Calculated properties

| Crystal | System | Functional | Remark | Distance of the leaving Si from the Si under attack [Å] | Interatomic distance from the attacked Si center to the N of the reacting molecule [Å] | Distance between the N of the molecule and the transferred H [Å] | Separation between the departing silicon and the hydrogen being transferred [Å] |
|---|---|---|---|---|---|---|---|
| Si40O70 model of amorphous SiOₓ with x = 1.75 | reaction Si-Si + NH3 → Si-NH2 + H-Si of one molecule with one Si-Si bond, at one 2.37 Å bond picked for a low transition state, with the attacked Si bonded to 3 O and 1 Si, and the leaving Si to 3 O and 1 Si at angles of 107°, 110° and 112° to the bond, with the molecule beside it, before it reacts | r2SCAN+rVV10 | the glass is a bond-switching model | 2.36 | 2.45 | 1.02 | 3.64 |